First-principles data

Q: What does HSE06 give for a vacancy of Ge next to a vacancy of O in rutile GeO2 in P42/mnm (remark: v_Ge–v_O(+2) can rearrange into a lower defect; the host may rearrange around v_Ge–v_O(+2); a lower state of v_Ge–v_O(+2) may be missing; the host may rearrange around v_Ge–v_O(+1); v_Ge–v_O can rearrange into a lower defect)?
A: The (+/2+) CTL above the VBM is 0.82 eV and the (+/2+) CTL below the CBM is 2.92 eV.

Q: What does HSE06 give for antisite selenium on the molybdenum sublattice in hexagonal MoSeS in P-6m2, no. 187 (site 1a at 0 0 0) (remark: further charges may be stable)?
A: The (-/0) CTL above the VBM is 0.67 eV and the (-/0) CTL below the CBM is 0.32 eV.